Calculated properties

Task: estimate the r2SCAN+U result for MnFeAlO4 [Imma].
Answer: ΔHf -2.36 eV per atom

Task: estimate the r²SCAN result for ScPt4Cd [F-43m].
Answer: ΔHf -0.74 eV per atom

Q: What does r²SCAN give for BaCrRuH6 [P42/mmc]?
A: The ΔHf is -0.28 eV per atom.

Task: estimate the r²SCAN result for LuAgF4 [P-6].
Answer: ΔHf -3.31 eV per atom

Task: estimate the r²SCAN result for Fe3B2 [Cmmm].
Answer: ΔHf -0.23 eV per atom

Q: What does r2SCAN+D3 give for (H3O)MgF3·6H2O [R3]?
A: The ΔHf is -1.42 eV per atom.

Task: estimate the r²SCAN result for Mg5PbBi2 [I-4m2].
Answer: ΔHf -0.26 eV per atom

Q: What does r²SCAN give for BaSi2S5 [I-42d]?
A: The ΔHf is -1.29 eV per atom.